{"compound": "ZrCu2Cd", "space_group": "Fm-3m, cubic", "system": "r2SCAN-relaxed structure", "method": "HSE06 + Boltzmann transport with a constant mean free path", "remark": "the same calculation in r2SCAN missed its lab check", "normal Hall coefficient at 295 K (low field, negative for n-type conduction) [×10⁻¹⁰ m³/C]": 4.15}
{"compound": "4H-SiC(0001), with one H on each top Si atom, after adsorbing 24.4 O per nm²", "system": "reaction 1/2 O2(g) → O(surface), surface area of 0.98 nm² per cell", "method": "HSE06//r²SCAN+rVV10", "remark": "r2SCAN+rVV10 missed its lab check on metals; a rebuilt layer, which a real surface needn't reach; on the hexagonally stacked one of this polytype's two terraces", "average ΔE of reaction over the coverage range from zero to the present coverage [eV]": -3.56, "avg. reaction energy, initial coverage 12.2 nm⁻², final coverage as stated [eV]": -2.85}
{"compound": "clean (110) surface of tungsten", "system": "O atom (in C8H10O2Ru; bonded to C, and to 2 W of the surface) of reacted tricarbonyl(2,3-dimethylbutadiene)ruthenium (split into C8H10O2Ru (on W) and CO (on W)), surface coverage 0.88 nm⁻²", "method": "RPBE ΔSCF on r²SCAN+rVV10 geometries", "remark": "not checked against measurements; other products may be lower", "O 1s XPS chemical shift with respect to O bound to C in gas-phase Ru(DMBD)(CO)3, aligned to the vacuum level by adding the adsorbate-free surface's work function [eV]": -3.01}
{"compound": "LuSi", "space_group": "Cmcm", "system": "Lu on Si's site paired with one Si vacancy", "method": "PBEsol + transition-state theory with r²SCAN vibrations", "remark": "the same calculation in r2SCAN missed its lab check on diffusion in compounds", "log10(D_defect,c / cm² s⁻¹) at 300 °C": -20.9}